DFT results

With PBE, we obtain for the (001) surface plane of cubic PtSrSi (P2₁3, #198) (t_film = 13.1 Å) a work function φ of 3.3 eV.
With PBEsol, we obtain for a (001) slab of NbTa₂Si₆ (film thickness ca. 13 Å, {0001} surface in the underlying hexagonal setting, Mo substitution at the outermost Ta positions) a work function φ of 4.5 eV.
In the lab, the (110) surface of Cu (Fm-3m) shows a work function of 4.7 eV (fcc, (110) face). Calculations on the (110) surface plane of Cu (t_film = 3.8 Å) with r2SCAN yield a work function φ of 4.4 eV.
With PBEsol, we obtain for a two-dimensional crystal of SnZrSe₄ a work function φ of 5.9 eV.